Simulation summary

HfTe2 [P-3m1], two-dimensional (2D) nanosheet, 1 layer by r2SCAN meta-GGA (remark: doubtful: it includes the strain energy of another functional's geometry) -> formation energy -0.96 eV per atom
CdZnMg8O10 [C2/m] by DFT (PBE) -> formation energy -2.38 eV per atom
Nb2Ta2Sr3Ba2O15 [P3m1] by DFT (PBEsol) -> formation energy -3.07 eV per atom
Zn2CdMgO4 [Amm2] by DFT (PBEsol) -> formation energy -1.61 eV per atom
Ga6P5As [C2] by MACE-MPA-0 (machine-learned potential) -> formation energy -0.42 eV per atom
chalcopyrite InCuSe2 by DFT-LDA (remark: doubtful: it includes the strain energy of another functional's geometry) -> formation energy -0.42 eV per atom [measured: formation enthalpy = -200 kJ/mol, or -0.52 eV/atom]
Ga4In3AlAs8 [R3m] by DFT (PBE) (remark: doubtful: it includes the strain energy of another functional's geometry) -> formation energy -0.29 eV per atom
Hg4TeSe3 [P-43m] by DFT-LDA -> formation energy -0.18 eV per atom
SnGeS2Se2 [Pm] by vdW-DF-cx (remark: doubtful: it includes the strain energy of another functional's geometry) -> formation energy -0.32 eV per atom
CuSnO2 [Cm] by r2SCAN+rVV10 -> formation energy -0.91 eV per atom
GaIn2P3 [P3m1] by DFT (PBEsol) -> formation energy -0.24 eV per atom
AgP2VSe6 [C2], two-dimensional (2D) nanosheet, 1 layer by DFT-LDA (remark: doubtful: it includes the strain energy of another functional's geometry) -> formation energy -0.17 eV per atom
MoW3 [Cmmm] by r2SCAN+SOC -> formation energy 0.01 eV per atom
As4P3Br3 [Cm], two-dimensional (2D) nanosheet, 1 layer by PBE+D3(BJ) -> formation energy -0.02 eV per atom
Pt4Ni2FeMn [I4/mmm] by PET-OMat-S (machine-learned potential) -> formation energy -0.27 eV per atom
ZrHfO4 [P2_1/c] by DFT-LDA -> formation energy -3.87 eV per atom
rutile TiO2 by rVV10 (remark: doubtful: it includes the strain energy of another functional's geometry) -> formation energy -3.23 eV per atom [measured: formation enthalpy = -225 kcal/mol (rutile, 298 K)]
B2 ZnTi by MACE-MPA-0 (machine-learned potential) -> formation energy -0.19 eV per atom
HfZrSn2O8 [I-4] by revPBE (remark: doubtful: it includes the strain energy of another functional's geometry) -> formation energy -2.31 eV per atom
InSb by r2SCAN meta-GGA (remark: doubtful: it includes the strain energy of another functional's geometry) -> formation energy -0.24 eV per atom [measured: formation enthalpy = -30.5 kJ/mol (cubic, 298 K)]
SnZnNiFe [P4mm] by WC (remark: doubtful: it includes the strain energy of another functional's geometry) -> formation energy 0.09 eV per atom
MoSeTe [P6_3mc] by r2SCAN+rVV10 (remark: doubtful: it includes the strain energy of another functional's geometry) -> formation energy -0.50 eV per atom
Ba2CaHf3O9 [Amm2] by DFT-LDA (remark: doubtful: it includes the strain energy of another functional's geometry) -> formation energy -3.71 eV per atom
HfIrSi2 [Pmn21] by DFT (PBEsol) (remark: doubtful: it includes the strain energy of another functional's geometry) -> formation energy -0.71 eV per atom